DFT results

| Crystal | Symmetry | Method | Remark | Bulk modulus [GPa] |
|---|---|---|---|---|
| ordered CaOBr0.5Cl0.5 | C2/m | MACE-MPA-0+D3(BJ) (machine-learned potential) | - | 29 |
| Hf5Zn | P-62m | PET-OMAD-S (machine-learned potential) | - | 98 |
| GaAl2B2P5 | Imm2 | PET-OMAD-S (machine-learned potential) | - | 107 |
| AgKRb4Te2H2 | I4/mmm | BLYP | - | 13 |
| In2Au3Sc2 | R-3m | PBEsol | - | 92 |
| MgTiRhIn | F-43m | PET-OMAD-S (machine-learned potential) | - | 125 |
| SrZn2GaSi | I4mm | HSE12s | - | 61 |
| Be3Cd3S2Se4 | P3m1 | PET-OMat-S (machine-learned potential) | - | 56 |
| ordered NiGa0.5Al0.5 | P4/mmm | PET-OMAD-S (machine-learned potential) | - | 155 |
| ordered Zr0.25Ti0.75Au | P4mm | PBEsol | - | 156 |
| ScAuCs2H6 | Cm | HSE06 | - | 13 |
| ordered Cd0.2Zn0.8Se0.4Te0.6 | R3m | SevenNet-l3i5 (machine-learned potential) | - | 46 |
| Ta2RuAl3 | R-3m | HSE06 | - | 198 |
| ordered Ga0.875Al0.125Sb | R3m | PBEsol | - | 51 |
| GeSi5C6 | C222 | PET-OMAD-S (machine-learned potential) | - | 207 |
| SnTi2O6 | P-31m | MACE-MPA-0 (machine-learned potential) | - | 196 |
| MoNbHf4C6 | C2/m | PBEsol | - | 279 |
| DyAu3Ga2 | P6/mmm | MACE-MPA-0 (machine-learned potential) | - | 91 |
| HfSnO3 | R3m | r2SCAN | - | 136 |
| CuBa2O2F | R-3m | PBEsol | - | 50 |
| HfNi3 | Pm-3m | SOGGA | - | 205 |
| ordered Cd0.75Zn0.25S0.75Te0.25 | Pm | LDA | - | 62 |
| AuAgBa2Sb2 | Pc | PET-MAD-S 1.6 (machine-learned potential) | - | 46 |
| Pd2ZrSr | P4/mmm | SevenNet-l3i5 (machine-learned potential) | - | 71 |
| ordered RaBa0.5Sr1.5Se3 | Cm | PBEsol | doubtful: it relaxed to a cell whose proportions differ from the given one's by over 8% | 41 |
| Ni2HfSi2 | I4/mmm | r2SCAN | - | 191 |
| GaAlAsSb | P3m1 | PET-OMat-S (machine-learned potential) | - | 54 |
| TiSrLi2O4 | I-42m | LDA+U | - | 98 |
| ordered Cd0.5Hg0.5S0.25Se0.25Te0.5 | Cmm2 | PET-OMAD-S (machine-learned potential) | - | 46 |
| Ga2AgTi3 | P4/mmm | PBEsol | - | 130 |
| Al8PtNi3 | Pm-3m | BEEF-vdW | - | 114 |
| MoSrBa2O6 | Fm-3m | PBEsol | - | 115 |